formula  symmetry  system  functional  remark  result
AgCuHgGeTe$_{4}$  I$\bar{4}$  $\mathrm{Ga_{Ge}}$ center, 1 out of 4  PET-OMat-S (machine-learned potential)  -  substitution energy E$_{sub}$ -0.7 eV
CaAl$_{2}$O$_{4}$ (monocalcium aluminate)  P2$_{1}$/m  $\mathrm{Bi_{Ca}}$ center, 1 out of 4  HSE06  -  lattice constant a 5.595 Å; lattice parameter b 3.771 Å; cell parameter along the c axis 7.208 Å; ⟨d$_{NN}$⟩ (dopant site, 7-fold coordination) 2.594 Å; relative change in mean atomic volume 3.334 %
Ta2O5  Pmmn  Ce substituting for Ta, 25% Ce  PBEsol  -  lattice constant a 3.909 Å; lattice parameter b 13.62 Å; cell parameter along the c axis 3.943 Å; ⟨d$_{NN}$⟩ (dopant site, 6-fold coordination) 2.237 Å; relative change in mean atomic volume 8.769 %
sodium cadmium germanide Na$_{6}$CdGe$_{2}$  C2/m  -  MS-B86bl  -  electronic DOS in a window of about ±0.4 eV centered on the Fermi energy 0.161 states/eV per atom
MgZn2Te3  C2221  (110) surface, 17.7 Å film  AM05  -  conduction band minimum below the vacuum level 3.7 eV
SiO2  C2/c  Ir substituting for Si (site 2 of 2), 1 in 18  r2SCAN  doubtful: the cell isn't fully relaxed  total spin moment per cell 1 μ_B; maximum local spin moment 0.397 μ_B
Rb2NbF6  P-3m1  -  PBEsol  -  electronic DOS in a window of about ±0.4 eV centered on the Fermi energy 0.909 states/eV per atom
barium strontium gold oxide BaSr$_{2}$Au$_{3}$O$_{6}$  C2/m  -  MACE-MPA-0 (machine-learned potential)  -  bulk modulus 48 GPa
Ti3Ta2Ru4Co  P4mm  -  PBEsol  -  volume per atom 14 Å³ per atom
intermetallic Mg$_{2}$Ir$_{2}$Al  Immm  -  v2-sregTM  -  electronic DOS in a window of about ±0.2 eV centered on the Fermi energy 0.399 states/eV per atom
intermetallic MoRh$_{7}$  Fm$\bar{3}$m  $\mathrm{V_{Rh}}$ (q = 0) center (next to 2 Mo and 10 Rh), 32 atoms per supercell  r2SCAN  -  avg. 1NN radial relaxation around the defect (+ outward, − inward) -0.043 Å; largest displacement magnitude among host-lattice atoms 0.113 Å
HfMoZr4N6  Pm  -  PBEsol  -  Debye temperature Θ$_{D}$ from the average sound velocity 618.1 K